When Cs$_{2}$UO$_{2}$Cl$_{4}$ [C2/m, No. 12] (biaxially strained by +2.25% in the (001) plane) is calculated with DFT-r2SCAN (remark: doubtful: two programs disagree under PBEsol), the minimum first-shell distance around U is 1.779 angstrom and the longest U–X distance (X = first-shell neighbor) is 1.779 angstrom.